Computed values

reaction Ni(acac)2* + H* → Ni(acac)* + Hacac* on Al/Ni-terminated NiAl(110) precovered with 11.0 H per nm², 1.64 nm² cell, Hacac: acetylacetone (enol), acac: acetylacetonate / optB88-vdW//rev-vdW-DF2 (remark: the same calculation in rev-vdW-DF2 missed its lab check on clean surfaces' barriers; a lower path, on which other bonds change too, may exist; only an estimate, as no saddle converged) / reaction barrier referenced to the separately adsorbed reactants: 1.02 eV
reaction RhCp(CO)2* + O* → Rh(cyclo[CCHCHCHCH])(CO)2* + OH* on Rh(100) / r²SCAN+rVV10//rev-vdW-DF2 (remark: the same calculation in rev-vdW-DF2 missed its lab check; an adsorbate's ring lies on the surface, and has nearly left its metal) / reaction barrier referenced to the separately adsorbed reactants: 1.41 eV
elementary step CHC(O)CCHO* + O* → CC(O)CCHO* + OH* on Ir(100) / r²SCAN+rVV10//rev-vdW-DF2 (remark: the same calculation in rev-vdW-DF2 missed its lab check; a lower minimum lies just before the saddle) / reaction barrier referenced to the separately adsorbed reactants: 0.76 eV
elementary step Ni(CH2CHCH2)2* + H* ⟶ Ni(CH2CHCH2)* + CH3CHCH2* on Ni-terminated δ-phase Ni2Si(100) (axes b < a < c) / RPBE//rev-vdW-DF2 (remark: the barrier may be far too high, as the path may not begin at the reactant's lowest pose) / reaction barrier referenced to the separately adsorbed reactants: 0.84 eV
the reaction Al(CH3CH(CH2)CH3)* + H* → Al* + CH3CH(CH3)CH3* on Al/Cu-terminated θ-CuAl2(101) / RPBE//rev-vdW-DF2 / reaction barrier referenced to the separately adsorbed reactants: 1.65 eV
Ti(CH3)Cl3* + Al* → Ti(CH3)Cl2* + AlCl* on Al-terminated Al3Ti(110) / r²SCAN+rVV10//rev-vdW-DF2 (remark: the same calculation in rev-vdW-DF2 missed its lab check) / reaction barrier referenced to the separately adsorbed reactants: 0.83 eV
CoCl2* + H* → CoCl* + HCl* on Si-terminated CoSi2(111) with a H precoverage of 10.8 per nm², 1.12 nm² surface supercell / r²SCAN+rVV10//rev-vdW-DF2 (remark: the same calculation in rev-vdW-DF2 missed its lab check on clean surfaces' barriers; the layer rearranges into a higher form than its reference, and a lower one may exist; the barrier may be too low, as DFT didn't follow the whole path) / reaction barrier referenced to the separately adsorbed reactants: 1.45 eV / E_a,rev (from separately adsorbed products): 0.39 eV
the reaction HI* + O* → OH* + I* on Mo/Si-terminated tetragonal MoSi2(110) / RPBE//rev-vdW-DF2 / reaction barrier referenced to the separately adsorbed reactants: 0.05 eV
the reaction Cu(acac)* + H* → Cu* + Hacac* on Al/Cu-terminated η2-CuAl(001) (axes b < c < a), Hacac: acetylacetone (enol), acac: acetylacetonate / r²SCAN+rVV10//rev-vdW-DF2 (remark: the same calculation in rev-vdW-DF2 missed its lab check; the saddle is only one stage's, and another may be higher; DFT didn't follow the whole path) / reaction barrier referenced to the separately adsorbed reactants: 1.57 eV
surface step TiBr4* + SiI3* → TiBr3* + SiBrI3* at the Si-terminated (021) surface of C49-phase TiSi2 (axes a < c < b) / optB88-vdW//rev-vdW-DF2 (remark: the same calculation in rev-vdW-DF2 missed its lab check; an adsorbed state has a lower form, perhaps behind a barrier; the surface itself rearranges; an adsorbate has partly split; close to its periodic image, so may depend on the cell's size; only an estimate, as no saddle converged; further bonds break past the saddle) / reaction barrier referenced to the separately adsorbed reactants: 0.91 eV
reaction between the adsorbates Hf(N(CH3)2) and H that leaves one Hf adatom and surface-bound HN(CH3)2 on HfN(100) terminated by hafnium and nitrogen / optB88-vdW//rev-vdW-DF2 (remark: the same calculation in rev-vdW-DF2 missed its lab check; the saddle is only one stage's, and another may be higher; DFT didn't follow the whole path) / reaction barrier referenced to the separately adsorbed reactants: 1.99 eV
reaction NH3* + F* → NH2* + HF* on Ru(0001) precovered with 13.8 O per nm², 1.02 nm² surface supercell / rev-vdW-DF2 (remark: this method missed its lab check on clean surfaces' barriers; the layer rearranges into a higher form than its reference, and a lower one may exist) / reaction barrier referenced to the separately adsorbed reactants: 0.45 eV / E_a,rev (from separately adsorbed products): 0.74 eV / change in apparent activation energy relative to the clean surface, both measured from the gas phase: 1.68 eV
adsorbed TaI5 reacting with adsorbed Al to give adsorbed TaI4 plus adsorbed AlI on the Al-terminated (110) surface of Al3Ta precovered with 17.2 Al per nm², 1.4 nm² surface supercell / RPBE//rev-vdW-DF2 (remark: the surface itself rearranges; close to its periodic image, so may depend on the cell's size; the barrier may be too low, as DFT didn't follow the whole path; a lower minimum lies just before the saddle; DFT didn't follow the whole path) / reaction barrier referenced to the separately adsorbed reactants: 0.34 eV
Si3H8* + Cl* → SiH3SiH2SiH2* + HCl* on Si-terminated NiSi2(111) with a Cl precoverage of 8.7 per nm², 1.15 nm² surface supercell / r²SCAN+rVV10//rev-vdW-DF2 (remark: the same calculation in rev-vdW-DF2 missed its lab check on clean surfaces' barriers; the surface itself rearranges; the layer rearranges into a higher form than its reference, and a lower one may exist; the barrier may be too high, as the path starts above the reactants' lowest state; only an estimate, as no saddle converged) / reaction barrier referenced to the separately adsorbed reactants: 2.61 eV / E_a,rev (from separately adsorbed products): 1.97 eV
ALD surface step MoF5* + Al* → MoF4* + AlF* on Mo(110) with 14.3 nm⁻² of preadsorbed Al, 1.12 nm² surface supercell / RPBE//rev-vdW-DF2 (remark: an adsorbed state may be short-lived; it may split as it lands) / reaction barrier referenced to the separately adsorbed reactants: 0.46 eV
Ta(CH3)3Cl2* + H* → Ta(CH3)3Cl* + HCl* on Si-terminated TaSi2(10-12) with a H precoverage of 13.8 per nm², 1.53 nm² surface supercell / optB88-vdW//rev-vdW-DF2 (remark: the same calculation in rev-vdW-DF2 missed its lab check on clean surfaces' barriers; the surface itself rearranges; the layer rearranges into a higher form than its reference, and a lower one may exist) / reaction barrier referenced to the separately adsorbed reactants: 2.17 eV
elementary step CH2CHCO* + O* → CHCHCO* + OH* on Ni(111) / rev-vdW-DF2 (remark: this method missed its lab check) / reaction barrier referenced to the separately adsorbed reactants: 1.20 eV
the reaction Ni(C2H5)Cl* + H* → NiCl* + C2H6* on Al-terminated Ni2Al3(10-11) / optB88-vdW//rev-vdW-DF2 (remark: the same calculation in rev-vdW-DF2 missed its lab check; the saddle is only one stage's, and another may be higher; DFT didn't follow the whole path) / reaction barrier referenced to the separately adsorbed reactants: 1.04 eV
reaction Zr(CH3CH(CH2)CH3)CpCl2* + H* → ZrCpCl2* + CH3CH(CH3)CH3* on Al-terminated D023-ZrAl3(110) / optB88-vdW//rev-vdW-DF2 (remark: the same calculation in rev-vdW-DF2 missed its lab check) / reaction barrier referenced to the separately adsorbed reactants: 0.64 eV
reaction RuCp2* + H* → Ru(Cp)* + CpH* on Al-terminated RuAl(100) precovered with 16.1 H per nm², 1.61 nm² surface supercell / r²SCAN+rVV10//rev-vdW-DF2 (remark: the same calculation in rev-vdW-DF2 missed its lab check on clean surfaces' barriers; the layer rearranges into a higher form than its reference, and a lower one may exist; DFT didn't follow the whole path) / reaction barrier referenced to the separately adsorbed reactants: 1.56 eV
surface reaction MoBr4* + H* → MoBr3* + HBr* on the Si-terminated Mo5Si3(110) surface / RPBE//rev-vdW-DF2 (remark: the path's real top is probably higher; only an estimate, as no saddle converged) / reaction barrier referenced to the separately adsorbed reactants: 2.31 eV
reaction TiI4* + H* → TiI3* + HI* on Al-terminated γ-TiAl(110) precovered with 8.8 H per nm², 1.37 nm² surface supercell / RPBE//rev-vdW-DF2 (remark: the barrier may be too high, as the path starts above the reactants' lowest state; the layer rearranges into a higher form than its reference, and a lower one may exist; the path's real top is probably higher; only an estimate, as no saddle converged) / reaction barrier referenced to the separately adsorbed reactants: 2.53 eV
elementary step CH3C(CH3)O* + O* → CH3C(CH2)O* + OH* on W(110) / rev-vdW-DF2 (remark: this method missed its lab check) / reaction barrier referenced to the separately adsorbed reactants: 1.31 eV
reaction Co(tmeda)(CH3)Cl* + H* → Co(tmeda)Cl* + CH4* on Al/Co-terminated CoAl(110), tmeda: tetramethylethylenediamine / optB88-vdW//rev-vdW-DF2 (remark: the same calculation in rev-vdW-DF2 missed its lab check; the path's real top is probably higher; only an estimate, as no saddle converged; further bonds break past the saddle) / reaction barrier referenced to the separately adsorbed reactants: 1.03 eV